Relaxed structures from a DFT study of In on B's site at the B core of the 30° Shockley partial in BP (F-43m)

They can include metastable forms and reference structures, such as a clean host or a free molecule. Learned potentials proposed many of the starting structures, and made any amorphous part.

The defect in the dipole's cell (B287InP288), relaxed in r2SCAN:
576
Lattice="17.1489 -15.7539 0.7958 16.2748 15.7539 -0.6512 0 0 12.8304" pbc="T T T"
B 10.007 5.54 -0.211
P 10.011 7.525 -0.244
B 11.883 8.181 -0.151
B 22.993 8.193 -0.198
P 13.771 4.905 -0.1
P 19.331 4.915 -0.085
B 15.624 5.559 -0.081
B 21.167 5.582 -0.129
P 15.61 7.523 -0.092
P 21.153 7.533 -0.136
B 17.462 8.177 -0.089
P 17.471 10.14 -0.067
P 11.905 10.157 -0.132
B 13.778 10.804 -0.073
B 19.32 10.793 -0.086
P 17.538 2.29 -0.016
B 13.816 2.941 -0.048
B 19.371 2.955 -0.043
P 13.833 12.771 -0.013
P 19.346 12.754 -0.034
B 15.701 13.429 0.013
P 10.332 -0.369 0.145
P 15.784 -0.333 0.083
B 12.124 0.311 0.074
B 17.611 0.327 0.061
B 10.364 -2.344 0.241
P 23.413 -5.556 0.361
B 8.578 -5.025 0.377
B 25.315 -4.925 0.424
P 8.579 -3.115 0.373
P 6.719 -5.626 0.468
B 4.908 -2.347 0.573
B 27.287 -2.258 0.701
P 4.958 -0.353 0.705
B 3.177 0.332 0.787
P 32.97 -0.337 0.926
B 31.154 0.334 0.967
P 3.363 2.309 0.958
B 5.263 2.95 1.033
P 27.366 -0.277 1.073
P 5.304 4.92 1.103
B 27.62 3.057 1.221
P 27.63 4.986 1.254
B 7.188 5.548 1.258
B 9.076 8.2 1.329
P 9.144 2.237 1.431
P 25.795 2.455 1.404
P 10.964 4.893 1.427
B 23.932 5.615 1.372
P 23.922 7.554 1.379
B 11.002 2.924 1.491
B 22.129 2.987 1.501
P 16.558 4.906 1.532
P 22.099 4.941 1.464
B 12.826 5.556 1.485
B 18.403 5.563 1.521
P 12.817 7.526 1.469
P 18.386 7.522 1.51
B 14.68 8.179 1.508
B 20.23 8.179 1.481
P 14.696 10.147 1.532
P 20.232 10.131 1.498
B 16.556 10.8 1.547
P 7.673 -0.542 1.598
P 24.018 0.064 1.59
B 20.389 0.341 1.635
P 14.76 2.285 1.581
P 20.308 2.306 1.561
B 16.602 2.944 1.577
P 16.599 12.766 1.605
B 18.453 13.425 1.596
B 16.821 -12.776 1.746
P 13.022 -0.345 1.711
P 18.562 -0.327 1.669
B 9.383 0.29 1.715
B 14.851 0.322 1.68
P 14.967 -13.436 1.751
P 16.861 -10.814 1.805
B 18.719 -10.167 1.823
P 18.729 -8.207 1.848
B 15.034 -7.527 1.842
P 15.017 -5.569 1.832
B 16.859 -4.914 1.822
P 11.285 -2.98 1.847
P 16.809 -2.951 1.775
P 22.125 -3.031 1.838
B 13.107 -2.307 1.787
B 18.646 -2.291 1.77
B 13.192 -10.128 1.852
P 13.192 -8.178 1.87
B 20.582 -7.569 1.89
P 20.566 -5.615 1.873
B 22.406 -4.962 1.928
B 11.317 -4.938 1.885
P 24.355 -8.214 2.033
B 9.497 -7.56 1.967
P 9.489 -5.62 1.974
B 7.649 -2.437 1.964
In 24.337 -2.221 2.029
B 25.781 0.618 1.971
P 26.249 -5.564 2.11
B 5.799 -4.98 2.095
P 5.812 -3.037 2.127
B 28.132 -4.931 2.26
P 28.179 -2.957 2.331
B 6.028 0.295 2.279
B 30.073 -2.317 2.397
P 2.268 -0.342 2.374
B 0.452 0.331 2.419
P 30.245 -0.335 2.556
B 28.462 0.335 2.629
P 6.214 2.257 2.628
P 28.512 2.336 2.772
B 8.131 2.864 2.942
P 8.133 4.866 2.906
B 26.7 5.624 2.881
B 24.834 3.131 2.982
P 24.838 5.028 2.974
B 10.008 5.539 2.996
P 10.012 7.525 2.97
B 23 8.185 3.011
P 11.96 2.272 3.142
P 23.029 2.386 3.14
P 13.768 4.903 3.108
P 19.336 4.913 3.124
B 15.622 5.559 3.127
B 21.173 5.581 3.082
P 15.609 7.523 3.115
P 21.155 7.532 3.072
B 11.883 8.181 3.06
B 17.463 8.178 3.118
P 17.474 10.142 3.139
P 11.903 10.158 3.084
B 13.776 10.804 3.14
B 19.325 10.796 3.12
B 23.055 0.429 3.227
P 17.544 2.29 3.192
B 13.811 2.938 3.162
B 19.378 2.952 3.166
P 13.825 12.773 3.207
P 19.362 12.759 3.17
B 15.692 13.43 3.226
P 17.726 -13.439 3.338
P 15.8 -0.333 3.289
P 21.288 -0.308 3.272
B 12.065 0.311 3.303
B 17.631 0.327 3.268
B 14.073 -12.762 3.383
B 19.599 -12.778 3.364
P 14.1 -10.8 3.436
P 19.647 -10.814 3.429
B 15.948 -10.15 3.42
P 15.956 -8.188 3.443
B 17.806 -7.538 3.448
P 17.79 -5.573 3.438
B 14.086 -4.919 3.436
P 14.042 -2.96 3.393
P 19.555 -2.948 3.43
B 15.873 -2.297 3.369
B 21.378 -2.284 3.447
P 10.231 -0.375 3.375
B 21.523 -10.172 3.491
P 10.426 -8.196 3.547
P 21.54 -8.198 3.511
B 12.265 -7.534 3.486
P 12.25 -5.582 3.478
B 19.64 -4.921 3.46
B 10.349 -2.331 3.453
B 23.417 -7.545 3.604
P 23.422 -5.556 3.579
B 8.553 -4.96 3.591
P 8.539 -3.001 3.589
P 6.717 -5.621 3.677
B 25.344 -4.954 3.725
B 4.941 -2.35 3.778
P 25.523 -3.01 3.906
P 5.078 -0.372 3.886
B 25.801 0.534 3.853
B 27.348 -2.287 3.996
B 3.249 0.322 3.966
P 27.483 -0.299 4.195
P 32.945 -0.337 4.155
B 31.125 0.333 4.203
P 3.376 2.302 4.157
B 5.27 2.939 4.23
P 5.308 4.913 4.306
B 27.614 3.03 4.404
P 25.791 2.391 4.473
P 27.622 4.969 4.455
B 7.189 5.541 4.465
P 9.117 2.227 4.648
P 10.959 4.887 4.637
B 23.929 5.62 4.609
P 23.922 7.557 4.605
B 9.085 8.169 4.561
P 24.184 -0.271 4.748
B 10.989 2.914 4.7
B 22.119 3.006 4.739
P 16.559 4.906 4.739
P 22.093 4.952 4.691
B 12.824 5.551 4.693
B 18.403 5.563 4.727
P 12.818 7.522 4.678
P 18.385 7.521 4.717
B 14.681 8.176 4.716
B 20.228 8.177 4.688
P 14.698 10.143 4.739
P 20.229 10.129 4.707
P 14.763 2.285 4.785
P 20.305 2.305 4.782
B 16.603 2.944 4.784
B 16.559 10.799 4.754
P 16.604 12.765 4.809
B 18.46 13.425 4.798
P 13.039 -0.344 4.9
P 18.553 -0.328 4.898
B 14.861 0.322 4.875
B 20.38 0.336 4.869
P 14.962 -13.434 4.967
B 16.82 -12.772 4.959
P 16.864 -10.808 5.015
B 18.725 -10.155 5.033
P 15.013 -5.572 5.042
B 16.854 -4.916 5.033
P 11.288 -2.981 5.047
P 16.795 -2.953 4.995
B 13.11 -2.307 4.99
B 18.623 -2.295 5
B 9.273 0.278 4.984
B 13.187 -10.138 5.057
P 13.188 -8.185 5.078
P 18.741 -8.188 5.056
B 15.031 -7.531 5.051
B 20.606 -7.537 5.099
P 20.598 -5.565 5.081
B 11.319 -4.939 5.087
B 22.465 -4.905 5.142
P 22.445 -2.93 5.067
P 24.357 -8.223 5.245
B 9.497 -7.561 5.164
P 9.491 -5.622 5.162
B 24.335 -2.242 5.191
B 5.794 -4.984 5.307
B 7.623 -2.43 5.261
P 26.257 -5.614 5.352
P 5.799 -3.044 5.353
B 28.133 -4.936 5.485
P 28.219 -2.954 5.588
B 30.085 -2.314 5.637
P 2.297 -0.343 5.559
B 0.48 0.332 5.608
B 5.913 0.312 5.551
P 7.612 -0.538 5.664
P 30.166 -0.325 5.798
B 28.319 0.363 5.874
P 6.189 2.269 5.851
P 28.47 2.339 5.987
P 8.129 4.866 6.119
B 26.702 5.608 6.086
B 8.12 2.871 6.155
B 24.9 2.965 6.174
P 24.87 4.938 6.173
B 10.01 5.529 6.211
P 10.016 7.509 6.186
B 22.992 8.195 6.219
P 11.969 2.271 6.344
P 23.077 2.322 6.31
P 13.771 4.903 6.315
P 19.331 4.914 6.333
B 15.624 5.559 6.334
B 21.165 5.588 6.294
P 15.611 7.522 6.323
P 21.151 7.537 6.283
B 11.886 8.174 6.27
B 17.463 8.177 6.326
P 17.472 10.14 6.348
P 11.909 10.15 6.294
B 13.783 10.801 6.348
B 19.32 10.794 6.328
B 23.224 0.361 6.388
P 17.537 2.29 6.402
B 13.815 2.94 6.367
B 19.37 2.953 6.376
P 13.847 12.77 6.418
P 19.348 12.755 6.379
B 15.71 13.429 6.435
P 17.736 -13.438 6.542
P 15.784 -0.334 6.501
P 21.374 -0.318 6.461
B 12.124 0.31 6.488
B 17.613 0.327 6.481
B 14.053 -12.767 6.594
B 19.607 -12.779 6.566
P 14.093 -10.804 6.645
P 19.652 -10.813 6.633
B 15.945 -10.151 6.628
P 17.798 -5.568 6.643
B 14.08 -4.92 6.645
P 14.033 -2.959 6.605
P 19.609 -2.947 6.606
B 15.861 -2.298 6.581
B 21.468 -2.282 6.624
P 10.332 -0.369 6.56
B 21.526 -10.172 6.695
P 15.957 -8.187 6.65
P 21.545 -8.195 6.717
B 12.26 -7.538 6.694
B 17.811 -7.533 6.655
P 12.244 -5.583 6.686
B 19.652 -4.913 6.664
B 10.363 -2.345 6.656
P 10.419 -8.198 6.754
B 23.417 -7.545 6.812
P 23.421 -5.555 6.783
B 8.577 -5.025 6.793
P 8.578 -3.115 6.788
P 6.718 -5.625 6.884
B 25.296 -4.879 6.88
P 25.294 -2.863 6.87
B 4.909 -2.347 6.987
P 4.958 -0.353 7.119
B 27.228 -2.255 7.16
B 3.177 0.333 7.202
P 32.971 -0.336 7.342
B 31.156 0.337 7.386
P 3.364 2.309 7.373
B 5.264 2.95 7.448
P 27.374 -0.282 7.507
P 5.304 4.919 7.518
B 27.6 3.025 7.641
P 27.618 4.966 7.67
B 7.188 5.545 7.674
B 9.075 8.197 7.746
P 9.144 2.235 7.847
P 25.768 2.397 7.822
P 10.968 4.883 7.843
B 23.932 5.612 7.786
P 23.921 7.552 7.794
B 11.004 2.917 7.906
B 22.137 2.973 7.915
P 16.557 4.906 7.947
P 22.101 4.934 7.878
B 12.828 5.552 7.901
B 18.401 5.564 7.935
P 12.822 7.522 7.886
P 18.386 7.524 7.925
B 14.684 8.176 7.924
B 20.228 8.184 7.896
P 14.701 10.143 7.948
P 20.231 10.135 7.913
P 7.673 -0.543 8.012
P 14.758 2.285 7.996
P 20.313 2.299 7.976
B 16.6 2.944 7.992
B 16.56 10.799 7.963
P 16.611 12.766 8.02
B 18.46 13.426 8.011
P 13.02 -0.345 8.127
P 18.57 -0.329 8.084
P 24.076 -0.274 8.076
B 9.382 0.288 8.131
B 14.848 0.323 8.095
B 20.402 0.334 8.051
P 14.97 -13.432 8.168
B 16.825 -12.771 8.161
P 16.867 -10.807 8.22
B 18.728 -10.155 8.239
P 15.016 -5.572 8.247
B 16.86 -4.915 8.237
P 16.814 -2.952 8.189
B 13.101 -2.308 8.203
B 18.658 -2.294 8.186
B 13.185 -10.139 8.267
P 13.188 -8.186 8.285
P 18.743 -8.188 8.263
B 15.032 -7.531 8.257
B 20.606 -7.537 8.305
P 20.598 -5.565 8.288
B 11.315 -4.939 8.3
B 22.461 -4.904 8.348
P 11.281 -2.981 8.262
P 22.428 -2.93 8.28
P 24.355 -8.217 8.449
B 9.495 -7.562 8.382
P 9.488 -5.621 8.389
B 7.649 -2.437 8.379
B 24.284 -2.236 8.354
B 25.764 0.537 8.397
P 26.24 -5.562 8.523
B 5.799 -4.978 8.51
P 5.812 -3.036 8.543
B 28.125 -4.928 8.676
P 28.17 -2.952 8.746
B 6.028 0.294 8.694
B 30.074 -2.314 8.815
P 2.271 -0.342 8.789
B 0.455 0.333 8.833
P 30.25 -0.333 8.975
P 6.214 2.257 9.043
B 28.471 0.34 9.05
P 28.515 2.335 9.189
P 8.134 4.863 9.321
B 26.698 5.619 9.295
B 8.131 2.863 9.358
B 24.838 3.12 9.387
P 24.838 5.02 9.384
B 10.011 5.531 9.407
P 10.015 7.514 9.375
B 22.999 8.186 9.424
P 23.051 2.345 9.521
P 13.769 4.902 9.524
P 19.335 4.914 9.536
B 15.622 5.558 9.543
B 21.171 5.586 9.488
P 15.611 7.522 9.531
P 21.154 7.536 9.483
B 11.883 8.179 9.472
B 17.463 8.178 9.534
P 11.903 10.159 9.494
B 19.326 10.797 9.536
B 23.086 0.361 9.622
P 11.96 2.27 9.558
P 17.543 2.291 9.604
B 13.81 2.937 9.578
B 19.377 2.952 9.576
P 17.475 10.141 9.555
B 13.779 10.804 9.551
P 13.839 12.773 9.61
P 19.364 12.76 9.586
B 15.703 13.43 9.635
P 15.799 -0.333 9.701
P 21.299 -0.314 9.691
B 12.064 0.31 9.719
B 17.63 0.328 9.678
P 17.728 -13.437 9.753
B 14.075 -12.76 9.798
B 19.601 -12.776 9.779
P 19.649 -10.811 9.843
B 15.95 -10.148 9.834
P 17.796 -5.569 9.849
B 14.084 -4.92 9.85
P 14.039 -2.96 9.804
P 19.601 -2.949 9.814
B 15.868 -2.297 9.777
B 21.45 -2.279 9.835
P 10.23 -0.376 9.79
P 14.101 -10.8 9.851
B 21.524 -10.169 9.905
P 15.958 -8.186 9.857
P 21.544 -8.193 9.925
B 12.263 -7.536 9.9
B 17.811 -7.533 9.862
P 12.249 -5.583 9.892
B 19.649 -4.914 9.87
B 10.348 -2.331 9.869
P 10.425 -8.199 9.96
B 23.417 -7.544 10.018
P 23.42 -5.554 9.985
B 8.552 -4.96 10.006
P 8.538 -3 10.005
P 25.303 -2.872 9.995
P 6.717 -5.621 10.091
B 25.297 -4.88 10.074
B 4.942 -2.349 10.194
B 27.251 -2.264 10.338
P 5.079 -0.372 10.302
B 25.801 0.538 10.283
B 3.25 0.322 10.381
P 27.481 -0.294 10.602
P 32.95 -0.336 10.569
B 31.131 0.336 10.617
P 3.376 2.302 10.572
B 5.27 2.94 10.644
P 5.308 4.914 10.72
B 27.616 3.034 10.818
P 25.793 2.398 10.886
P 27.624 4.972 10.869
B 7.189 5.543 10.878
B 9.083 8.178 10.937
B 23.93 5.62 11.016
P 23.922 7.557 11.016
P 9.117 2.228 11.063
B 10.989 2.915 11.116
B 22.119 3.011 11.112
P 10.959 4.888 11.051
P 22.093 4.954 11.083
B 12.823 5.552 11.108
B 18.403 5.563 11.141
P 12.817 7.523 11.091
P 18.386 7.521 11.132
B 14.681 8.176 11.13
B 20.229 8.177 11.102
P 20.229 10.129 11.123
P 24.178 -0.254 11.167
P 14.763 2.285 11.2
P 20.304 2.308 11.188
B 16.603 2.944 11.197
P 16.559 4.906 11.153
P 14.698 10.144 11.153
B 16.559 10.799 11.168
P 16.605 12.765 11.223
B 18.46 13.425 11.213
P 13.039 -0.344 11.315
P 18.55 -0.327 11.304
B 14.86 0.322 11.288
B 20.373 0.339 11.276
P 14.965 -13.432 11.381
B 16.822 -12.77 11.373
P 16.865 -10.807 11.429
B 18.726 -10.154 11.447
B 16.855 -4.916 11.442
P 16.796 -2.952 11.389
B 13.11 -2.307 11.404
B 18.625 -2.294 11.381
B 9.274 0.278 11.4
B 13.188 -10.136 11.471
P 13.189 -8.183 11.492
P 18.742 -8.187 11.471
B 15.032 -7.53 11.465
B 20.606 -7.536 11.512
P 15.013 -5.572 11.454
P 20.598 -5.564 11.493
B 11.319 -4.939 11.502
P 11.288 -2.981 11.462
P 22.432 -2.921 11.479
B 24.306 -2.222 11.476
B 9.497 -7.56 11.577
P 9.491 -5.621 11.576
B 22.464 -4.9 11.551
P 24.356 -8.22 11.653
P 26.249 -5.601 11.711
B 5.794 -4.984 11.722
B 7.623 -2.43 11.677
P 5.799 -3.044 11.769
B 28.126 -4.926 11.883
P 28.208 -2.94 11.941
B 30.085 -2.312 12.011
P 2.298 -0.343 11.975
B 0.481 0.331 12.023
B 5.913 0.313 11.967
P 7.613 -0.538 12.08
P 30.169 -0.325 12.204
B 28.324 0.364 12.284
P 6.189 2.271 12.266
P 28.474 2.345 12.399
P 8.128 4.87 12.532
B 26.706 5.616 12.5
B 8.12 2.873 12.57
B 24.9 2.982 12.583
P 24.872 4.949 12.584
B 23.173 0.455 12.741
P 23.054 2.38 12.689
P 11.969 2.273 12.76
P 21.352 -0.304 12.871
P 17.736 -13.439 12.957
B 14.055 -12.766 13.007
B 19.606 -12.78 12.981
P 19.65 -10.816 13.048
B 15.945 -10.152 13.042
P 14.037 -2.959 13.016
P 25.477 -2.973 12.97
P 19.561 -2.945 12.992
B 15.868 -2.297 12.989
B 21.388 -2.281 12.999
P 14.094 -10.802 13.059
B 21.525 -10.175 13.109
P 15.955 -8.188 13.064
P 21.54 -8.2 13.131
B 12.263 -7.535 13.108
B 17.807 -7.537 13.069
P 12.245 -5.581 13.101
P 17.791 -5.572 13.055
B 14.082 -4.919 13.059
B 19.642 -4.919 13.073
P 10.421 -8.193 13.167
B 23.415 -7.545 13.224
